crystal; symmetry; functional; real part of the dielectric constant at a wavelength of 633 nm; imaginary dielectric function ε_2(633 nm)
DyPt8P2; C2/m; r2SCAN; -3.0; 22
Y8CTe3S3; R-3m, No. 166; r²SCAN+rVV10; 2.6; 8.2
BaCa2LaRu; P4/mmm, No. 123; r2SCAN; -2.9; 15
V5Fe; Cmmm; r2SCAN; -6.7; 35
Mn4Co3Rh; I4/mmm, No. 139; r2SCAN; 10; 16
CaPd3Ge; P4mm, No. 99; r2SCAN; -5.7; 21
TaPt9Ga2; P4/mmm; r2SCAN; 17; 35
YNiIr2Al4; R-3m, No. 166; r2SCAN; -0.99; 14
Rh7Ga; Fm-3m, No. 225; r2SCAN; -30; 25
Zr2TiN2; C2/m; r2SCAN; -0.09; 18
Sc3C2; R-3c; r2SCAN; 4.2; 13
SmCo9Si4; I4/mcm; r2SCAN; -3.3; 19
La2NiSi; Amm2, No. 38; r2SCAN; 0.79; 25
BaAgIn3; Cmcm; r2SCAN; -4.5; 14
VW6Mo; P4/mmm; r2SCAN; -0.33; 24
Pd4Ag3Bi2; P-3m1, No. 164; r2SCAN; -2.5; 16